Computed values

Calculations on a film of P$\bar{3}$m1 magnesium antimonide (0001) on C2/m arsenic telluride (001) with r2SCAN+rVV10 with HSE06 band edges yield an E$_v$(film) - E$_v$(substrate) of 0.23 eV and an E$_c$(film) - E$_c$(substrate) of 0.08 eV.

With r²SCAN, we obtain for CdZnTe$_2$(001) contacted by europium an interface energy per unit area of -4.55 J/m².

With r2SCAN+rVV10, we obtain for F-43m BN(110) on I4/mmm La2O2Te(103) a work of separation (WoS) of 0.78 J/m², a shortest distance across the interface of 1.42 Å and an interfacial dipole of 0.94 eV.

With r2SCAN+rVV10, we obtain for a Pnma titanium monosilicide (001)/P4$_2$/mnm magnesium fluoride (110) junction a shortest distance across the interface of 2.05 Å and an interfacial dipole of -0.15 eV.

Calculations on Zr_Ni substitutional defect at the interface between NiGe(010) and Ge(001) (1.55×10¹⁴ per cm²) with HSE (remark: another sort of site lies lower; a lone dopant may differ; an idealized interface; the same calculation in r2SCAN failed its lab check) yield an energy change on moving the impurity from the main interface site to the Ni site in the second atomic layer of NiGe of 0.00 eV, an energy of the impurity replacing Ge in the third atomic layer of NiGe with respect to the main interface site of -0.07 eV and an energy at the Ni site in bulk NiGe relative to the main interface site of 1.49 eV.

Calculations on N-terminated diamond(111) contacted by iridium monosilicide with r²SCAN yield an interface energy per unit area of 5.01 J/m².

With a dielectric-dependent hybrid with spin–orbit coupling, we obtain for the β-AlGaO$_3$/β-Al$_{1.5}$In$_{0.25}$Ga$_{0.25}$O$_3$ heterojunction on a (001) β-Al$_{1.5}$In$_{0.25}$Ga$_{0.25}$O$_3$ substrate (remark: this method failed a lab check: barrier for holes) an E$_v$(first layer) - E$_v$(second layer) of 0.122 eV.

With r2SCAN+rVV10, we obtain for a film of F$\bar{4}$3m beryllium telluride (100) on P$\bar{4}$m2 InGaP$_2$(001) [zincblende (100)], coincidence cell 4 (remark: not checked against measurements) an E$_v$(film) - E$_v$(substrate) of 0.50 eV and an E$_c$(film) - E$_c$(substrate) of 1.15 eV.

Calculations on F-43m CdTe(100) on F-43m InSb(100), fit 2 with r2SCAN+rVV10 with HSE06 band edges (remark: this method missed its lab check) yield an E$_c$(film) - E$_c$(substrate) of 0.76 eV.

With r2SCAN with HSE06 band edges, we obtain for Ni3Sn4 on CdS(0001) (remark: this method failed its lab check) a Φ$_{Bn}$ of 0.48 eV and a Φ$_{Bp}$ of 1.68 eV.

Calculations on Gd5Si3 on Si(111), with segregated P with r²SCAN yield an interface energy per unit area of -0.52 J/m².

With r2SCAN+rVV10, we obtain for a Pmmn Ag$_3$Sn(001)/Fm$\bar{3}$m lanthanum phosphide (100) junction a shortest distance across the interface of 2.53 Å and an interfacial dipole of 0.91 eV.

Calculations on cadmium telluride (001) contacted by platinum silicide with r2SCAN with HSE06 band edges (remark: this method failed a lab check: a barrier's change between two contacts on one III–V crystal; this method failed a lab check: a barrier's change between two nitrides or other such compounds on Si or Ge) yield a Φ$_{Bn}$ of 0.53 eV and a Φ$_{Bp}$ of 0.72 eV.

With r2SCAN+rVV10, we obtain for P6/mmm MgB2(0001) on Pna21 ZnGeN2(100) (remark: this method failed a lab check: work of separation) a work of separation (WoS) of 2.77 J/m².

Calculations on Be_Ga substitutional defect at the interface between Pt(001) and GaN(0001) (1.42×10¹⁴ per cm²) with HSE (remark: the cell has a built-in field; a lone dopant may differ; an idealized interface; the same calculation in r2SCAN failed its lab check on Si and Ge) yield an n-type Schottky barrier height of 2.11 eV and a valence-band Schottky barrier of 1.09 eV.

Calculations on 1L molybdenum diselenide supported on palladium(111) with r2SCAN+rVV10 with HSE06 band edges (remark: this method failed a lab check: a barrier's change between two contacts, against spectra) yield a Φ$_{Bn}$ of 1.03 eV and a Φ$_{Bp}$ of 0.775 eV.